DFT results

- bare TiN(100) modified by O replacing N (1.4 per square nanometre), recoil ejection of O from the surface, 0.71 nm² slab at 0 K, O launched along the outward normal from 0.14 Å below the top atom, 5 bonds to substrate Ti: r²SCAN molecular dynamics (remark: not checked against measurements) residual outward E_k of escaped O (est., E_recoil = 8.929 eV) 0.02 eV, residual outward E_k of escaped O (est., E_recoil = 9.42 eV) 0.59 eV, residual outward E_k of escaped O (est., E_recoil = 11.47 eV) 2.67 eV